Simulation summary

HSE06 hybrid DFT predicts that model 2 of the a-SiO2/a-InGaZnO4 interface with a nearby O vacancy and added N (0.5 Å into the amorphous SiO2 from interface 2) (remark: one site in one model; this method missed its lab check) has an isotropic N-14 hyperfine coupling of the atom with the most spin (charge state 0) of 34.4 MHz. HSE06 hybrid DFT predicts that an O vacancy whose neighbors include 2 N in place of 2 O, near the interface of a-HfO2 on a-InGa3Zn2O8 (0.2 Å into the amorphous HfO2 from interface 1) (remark: one site in one model; this method missed its lab check) has an isotropic N-14 hyperfine coupling of the atom with the most spin (charge state +4) of 16.5 MHz. HSE06 hybrid DFT predicts that a Ga vacancy near the interface of Al2O3 on GaN(0001) (0.8 Å into the GaN from interface 1, the Ga face, (0001), of GaN against Al2O3, at a site bonded to 3 N + 1 O) (remark: one site in one model; this method missed its lab check) has an isotropic N-14 hyperfine coupling of the atom with the most spin (charge state -2) of 36.8 MHz. HSE06 hybrid DFT predicts that oxygen-vacancy–nitrogen complex near the interface of an amorphous HfO2 film on amorphous In2O3 (1.3 Å into the amorphous In2O3 from interface 1) (remark: one site in one model; this method missed its lab check) has an isotropic N-14 hyperfine coupling of the atom with the most spin (charge state 0) of 29.1 MHz. HSE06 hybrid DFT predicts that the oxygen vacancy after N addition in the near-interface region of Al2O3 (amorphous) on In2O3(001) (bixbyite) (1.9 Å into the amorphous Al2O3 from interface 1) (remark: one site in one model; this method missed its lab check) has an isotropic N-14 hyperfine coupling of the atom with the most spin (charge state +2) of 31.7 MHz.